First-principles data

A substitutional O impurity (O(Si)) in diamond cubic silicon [Fd-3m] (charge state -1, 1 unpaired electron, off-center O, resembling a vacancy-interstitial pair) was studied in HSE06 (partly with r2SCAN force constants) + T-matrix (remark: not checked against measurements; leaves out scattering by the defect's spin or reorientation; from a small supercell, whose images affect the defect strongly), where its ν_res for phonon scattering equals 2.9 THz.
Sn on Si's site in zinc-blende GeSi [F-43m] (ordered model, neutral) was studied in PBEsol (partly with r2SCAN force constants) + T-matrix (remark: not checked against measurements; the real, disordered material conducts heat much less well), where its ν_res for phonon scattering equals 2.0 THz.
A Ta-for-B substitution (Ta(B)) in zinc-blende boron phosphide [F-43m] (uncharged, 2 unpaired e⁻) was studied in HSE06 (partly with r2SCAN force constants) + T-matrix (remark: not checked against measurements; leaves out scattering by the defect's spin or reorientation; from a small supercell, whose images affect the defect strongly), where its ν_res for phonon scattering equals 2.4 THz.
A Cd-for-Si substitution (Cd(Si)) in 3C-silicon carbide [F-43m] (charge state -2) was studied in PBEsol (partly with r2SCAN force constants) + T-matrix (remark: not checked against measurements; the defect's scattering is probably a little low; a weak resonance can come from the cell's size; from a small supercell, whose images affect the defect strongly), where its ν_res for phonon scattering equals 3.9 THz.